{"formula": "TaBi2AgO6", "sg": "P21/c", "xc": "r2SCAN", "b-axis hole effective mass [m0]": 0.97, "mh* (8° from a) [m0]": 1.0, "hole effective mass at 8 degrees from the direction perpendicular to the ab plane [m0]": 2.3}
{"formula": "AuYBaSeS2", "sg": "Cmcm", "xc": "r2SCAN+rVV10", "hole eff. mass (a direction) [m0]": 0.56, "c-axis hole effective mass [m0]": 0.88, "b-axis hole effective mass [m0]": 7.5}
{"formula": "MnSrOS", "sg": "Pnma", "xc": "r2SCAN", "hole eff. mass (a direction) [m0]": 5.2, "b-axis hole effective mass [m0]": 8.9, "c-axis hole effective mass [m0]": 9.0}
{"formula": "CaPaAsO2", "sg": "I4mm", "xc": "r2SCAN", "valence-band hole effective mass within the ab plane [m0]": 0.32, "c-axis hole effective mass [m0]": 3.9}
{"formula": "Ra2NH", "sg": "P-3m1", "xc": "r2SCAN+rVV10", "valence-band hole effective mass within the ab plane [m0]": 1.4, "c-axis hole effective mass [m0]": 1.6}
{"formula": "Pt3PdS4", "sg": "P42/m", "xc": "r2SCAN", "valence-band hole effective mass within the ab plane [m0]": 0.65, "c-axis hole effective mass [m0]": 10}
{"formula": "wurtz-stannite CdLi2GeO4", "xc": "r2SCAN", "c-axis hole effective mass [m0]": 1.2, "hole eff. mass (a direction) [m0]": 4.7, "b-axis hole effective mass [m0]": 14}
{"formula": "Au2SCl2", "sg": "P-1", "xc": "r2SCAN+rVV10", "hole effective mass along a direction 34° from [1−11] [m0]": 0.35, "hole effective mass along a direction 4° from [110] [m0]": 0.77, "hole effective mass at 19 degrees from the direction perpendicular to the ab plane [m0]": 3.6}
{"formula": "Cs3NaV2Cl9", "sg": "C2/m", "xc": "r2SCAN+U+rVV10", "hole effective mass along a direction 15° from [101] [m0]": 6.8, "b-axis hole effective mass [m0]": 44}
{"formula": "VCl2F2", "sg": "P2/c", "xc": "r2SCAN+U+rVV10", "mh* (10° from a) [m0]": 2.1, "hole effective mass at 10 degrees from the direction perpendicular to the ab plane [m0]": 3.9, "b-axis hole effective mass [m0]": 19}
{"formula": "Cu3NiO9P2", "sg": "P21/c", "xc": "r2SCAN+U", "valence-band hole effective mass at an angle of 2° to c [m0]": 19, "b-axis hole effective mass [m0]": 21}
{"formula": "parageorgbokiite (Cu5O8Se2Cl2)", "xc": "r2SCAN", "b-axis hole effective mass [m0]": 5.3, "c-axis hole effective mass [m0]": 11, "hole effective mass along a* [m0]": 22}